First-principles data

1. MoN2RuTiV (space group C2): RPA@r²SCAN ΔH_mix relative to Ti2MoRuN2 (Imm2) and V2MoRuN2 (Imm2) -10.97 meV atom⁻¹